Computed values

compound & system & functional & remark & result \\
\hline
neutral Fe atom interacting with a neutral Se atom in vacuum & lowest electronic state found, unrestricted calculation & scalar-relativistic CCSD(T) & unlike r2SCAN's & twice the total spin projection (2S_z) at 0.4 Å 0.00; twice the total spin projection (2S_z) at 0.45 Å 0.00; twice the total spin projection (2S_z) at 1.2 Å 0.00; twice the total spin projection (2S_z) at 1.3 Å 0.00; twice the total spin projection (2S_z) at 1.4 Å 2 \\
neutral Cl atom interacting with a neutral Y atom in vacuum & lowest electronic state found, unrestricted calculation & scalar-relativistic LDA & unlike r2SCAN's & twice the total spin projection (2S_z) at 1 Å 2; twice the total spin projection (2S_z) at 1.1 Å 2; twice the total spin projection (2S_z) at 1.2 Å 2; twice the total spin projection (2S_z) at 1.3 Å 0.00 \\
neutral Fe atom interacting with a neutral Lu atom in vacuum & lowest electronic state found, unrestricted calculation & scalar-relativistic CCSD(T) & unlike r2SCAN's & twice the total spin projection (2S_z) at 0.3 Å 1 \\
neutral Nb atom interacting with a neutral Cd atom in vacuum & lowest electronic state found, unrestricted calculation & scalar-relativistic r2SCAN & - & twice the total spin projection (2S_z) at 2.2 Å 5; twice the total spin projection (2S_z) at 2.4 Å 5; twice the total spin projection (2S_z) at 2.6 Å 5; twice the total spin projection (2S_z) at 2.8 Å 5 \\
neutral N atom interacting with a neutral Ru atom in vacuum & lowest electronic state found, unrestricted calculation & scalar-relativistic r2SCAN & - & twice the total spin projection (2S_z) at 1 Å 1; twice the total spin projection (2S_z) at 1.1 Å 1; twice the total spin projection (2S_z) at 1.2 Å 1; twice the total spin projection (2S_z) at 1.3 Å 1; twice the total spin projection (2S_z) at 1.4 Å 1 \\
an isolated pair of neutral Tc and I atoms & lowest electronic state found, spin-unrestricted & scalar-relativistic r2SCAN & - & twice the total spin projection (2S_z) at 0.8 Å 2; twice the total spin projection (2S_z) at 0.9 Å 2; twice the total spin projection (2S_z) at 1 Å 2; twice the total spin projection (2S_z) at 1.1 Å 2; twice the total spin projection (2S_z) at 1.2 Å 2; twice the total spin projection (2S_z) at 1.3 Å 2 \\
neutral F atom interacting with a neutral K atom in vacuum & lowest electronic state found, unrestricted calculation & scalar-relativistic r2SCAN & - & twice the total spin projection (2S_z) at 1.6 Å 0.00; twice the total spin projection (2S_z) at 1.8 Å 0.00 \\
neutral N atom interacting with a neutral Sr atom in vacuum & lowest electronic state found, unrestricted calculation & scalar-relativistic Hartree-Fock & unlike r2SCAN's & twice the total spin projection (2S_z) at 1.8 Å 3 \\
neutral Sn atom interacting with a neutral Au atom in vacuum & lowest electronic state found, unrestricted calculation & scalar-relativistic Hartree-Fock & unlike r2SCAN's & twice the total spin projection (2S_z) at 0.6 Å 3; twice the total spin projection (2S_z) at 1.5 Å 3; twice the total spin projection (2S_z) at 1.6 Å 3 \\
neutral Cl atom interacting with a neutral Ru atom in vacuum & lowest electronic state found, unrestricted calculation & scalar-relativistic r2SCAN & - & twice the total spin projection (2S_z) at 1.4 Å 3; twice the total spin projection (2S_z) at 1.5 Å 3; twice the total spin projection (2S_z) at 1.6 Å 3; twice the total spin projection (2S_z) at 1.8 Å 3; twice the total spin projection (2S_z) at 2 Å 3 \\
neutral Ar atom interacting with a neutral Ru atom in vacuum & lowest electronic state found, unrestricted calculation & scalar-relativistic r2SCAN & - & twice the total spin projection (2S_z) at 1.3 Å 2; twice the total spin projection (2S_z) at 1.4 Å 2; twice the total spin projection (2S_z) at 1.5 Å 2; twice the total spin projection (2S_z) at 1.6 Å 2; twice the total spin projection (2S_z) at 1.8 Å 2; twice the total spin projection (2S_z) at 2 Å 2 \\
neutral Cl atom interacting with a neutral Mn atom in vacuum & lowest electronic state found, unrestricted calculation & scalar-relativistic r2SCAN & - & twice the total spin projection (2S_z) at 1.8 Å 6; twice the total spin projection (2S_z) at 2 Å 6 \\
neutral Pd atom interacting with a neutral Hg atom in vacuum & lowest electronic state found, unrestricted calculation & scalar-relativistic r2SCAN & spin-contaminated, so the true ground state's may differ & twice the total spin projection (2S_z) at 0.5 Å 0.00; twice the total spin projection (2S_z) at 1 Å 2; twice the total spin projection (2S_z) at 1.2 Å 2 \\
an isolated pair of neutral Ni and Kr atoms & lowest electronic state found, spin-unrestricted & scalar-relativistic r2SCAN & - & twice the total spin projection (2S_z) at 2.2 Å 2; twice the total spin projection (2S_z) at 2.4 Å 2; twice the total spin projection (2S_z) at 2.6 Å 2; twice the total spin projection (2S_z) at 2.8 Å 2 \\
neutral K atom interacting with a neutral Tc atom in vacuum & lowest electronic state found, unrestricted calculation & scalar-relativistic r2SCAN & - & twice the total spin projection (2S_z) at 0.6 Å 0.00; twice the total spin projection (2S_z) at 0.7 Å 0.00; twice the total spin projection (2S_z) at 0.8 Å 0.00; twice the total spin projection (2S_z) at 0.9 Å 0.00; twice the total spin projection (2S_z) at 1 Å 2; twice the total spin projection (2S_z) at 1.1 Å 2 \\
neutral Zn atom interacting with a neutral Hg atom in vacuum & lowest electronic state found, unrestricted calculation & scalar-relativistic r2SCAN & - & twice the total spin projection (2S_z) at 1.4 Å 0.00; twice the total spin projection (2S_z) at 1.5 Å 0.00; twice the total spin projection (2S_z) at 1.6 Å 0.00; twice the total spin projection (2S_z) at 1.8 Å 0.00; twice the total spin projection (2S_z) at 2 Å 0.00; twice the total spin projection (2S_z) at 2.2 Å 0.00 \\
neutral Ge atom interacting with a neutral Xe atom in vacuum & lowest electronic state found, unrestricted calculation & scalar-relativistic r2SCAN & spin-contaminated, so the true ground state's may differ & twice the total spin projection (2S_z) at 0.35 Å 0.00; twice the total spin projection (2S_z) at 0.4 Å 0.00 \\
neutral Ni atom interacting with a neutral Hg atom in vacuum & lowest electronic state found, unrestricted calculation & scalar-relativistic MP2 & unlike r2SCAN's & twice the total spin projection (2S_z) at 0.9 Å 0.00; twice the total spin projection (2S_z) at 2.2 Å 0.00 \\
neutral Kr atom interacting with a neutral Ag atom in vacuum & lowest electronic state found, unrestricted calculation & scalar-relativistic r2SCAN & - & twice the total spin projection (2S_z) at 0.8 Å 1; twice the total spin projection (2S_z) at 0.9 Å 1; twice the total spin projection (2S_z) at 1 Å 1; twice the total spin projection (2S_z) at 1.1 Å 1; twice the total spin projection (2S_z) at 1.2 Å 1; twice the total spin projection (2S_z) at 1.3 Å 1 \\
neutral K atom interacting with a neutral Sc atom in vacuum & lowest electronic state found, unrestricted calculation & scalar-relativistic LDA & unlike r2SCAN's & twice the total spin projection (2S_z) at 0.25 Å 0.00; twice the total spin projection (2S_z) at 0.5 Å 2 \\
neutral He atom interacting with a neutral Re atom in vacuum & lowest electronic state found, unrestricted calculation & scalar-relativistic Hartree-Fock & unlike r2SCAN's & twice the total spin projection (2S_z) at 0.5 Å 3; twice the total spin projection (2S_z) at 0.6 Å 3; twice the total spin projection (2S_z) at 0.7 Å 3; twice the total spin projection (2S_z) at 0.8 Å 3; twice the total spin projection (2S_z) at 0.9 Å 3; twice the total spin projection (2S_z) at 1.4 Å 5 \\
an isolated pair of neutral Cu and I atoms & lowest electronic state found, spin-unrestricted & scalar-relativistic r2SCAN & spin-contaminated, so the true ground state's may differ & twice the total spin projection (2S_z) at 0.4 Å 0.00; twice the total spin projection (2S_z) at 0.7 Å 0.00 \\
neutral Pd atom interacting with a neutral Os atom in vacuum & lowest electronic state found, unrestricted calculation & scalar-relativistic MP2 & unlike r2SCAN's & twice the total spin projection (2S_z) at 1.4 Å 0.00; twice the total spin projection (2S_z) at 1.5 Å 0.00; twice the total spin projection (2S_z) at 1.6 Å 0.00 \\
neutral Ne atom interacting with a neutral S atom in vacuum & lowest electronic state found, unrestricted calculation & scalar-relativistic r2SCAN & - & twice the total spin projection (2S_z) at 0.35 Å 2; twice the total spin projection (2S_z) at 0.4 Å 2; twice the total spin projection (2S_z) at 0.45 Å 2; twice the total spin projection (2S_z) at 0.6 Å 0.00; twice the total spin projection (2S_z) at 0.7 Å 0.00; twice the total spin projection (2S_z) at 0.8 Å 0.00 \\
neutral C atom interacting with a neutral Sb atom in vacuum & lowest electronic state found, unrestricted calculation & scalar-relativistic r2SCAN & the basis may hold a barely bound electron too tightly & twice the total spin projection (2S_z) at 0.15 Å 1 \\
an isolated pair of neutral Mg and Zr atoms & lowest electronic state found, spin-unrestricted & scalar-relativistic ωB97M-V & unlike r2SCAN's & twice the total spin projection (2S_z) at 1 Å 0.00; twice the total spin projection (2S_z) at 1.4 Å 0.00; twice the total spin projection (2S_z) at 1.5 Å 0.00; twice the total spin projection (2S_z) at 1.8 Å 0.00 \\
neutral Mo atom interacting with a neutral Cd atom in vacuum & lowest electronic state found, unrestricted calculation & scalar-relativistic ωB97M-V & unlike r2SCAN's & twice the total spin projection (2S_z) at 1.4 Å 2; twice the total spin projection (2S_z) at 1.5 Å 2; twice the total spin projection (2S_z) at 1.8 Å 4 \\
neutral Ar atom interacting with a neutral Mo atom in vacuum & lowest electronic state found, unrestricted calculation & scalar-relativistic r2SCAN & - & twice the total spin projection (2S_z) at 2 Å 6; twice the total spin projection (2S_z) at 2.2 Å 6; twice the total spin projection (2S_z) at 2.4 Å 6; twice the total spin projection (2S_z) at 2.6 Å 6; twice the total spin projection (2S_z) at 2.8 Å 6; twice the total spin projection (2S_z) at 3 Å 6 \\
an isolated pair of neutral Nb and In atoms & lowest electronic state found, spin-unrestricted & scalar-relativistic r2SCAN & spin-contaminated, so the true ground state's may differ & twice the total spin projection (2S_z) at 0.4 Å 0.00; twice the total spin projection (2S_z) at 0.45 Å 0.00 \\
neutral K atom interacting with a neutral Pb atom in vacuum & lowest electronic state found, unrestricted calculation & scalar-relativistic CCSD(T) & less sure, as one determinant describes the pair poorly; unlike r2SCAN's & twice the total spin projection (2S_z) at 0.5 Å 1 \\
neutral Y atom interacting with a neutral Pd atom in vacuum & lowest electronic state found, unrestricted calculation & scalar-relativistic r2SCAN & spin-contaminated, so the true ground state's may differ & twice the total spin projection (2S_z) at 0.4 Å 1 \\
an isolated pair of neutral Ge and Tl atoms & lowest electronic state found, spin-unrestricted & scalar-relativistic r2SCAN & spin-contaminated, so the true ground state's may differ & twice the total spin projection (2S_z) at 0.35 Å 1 \\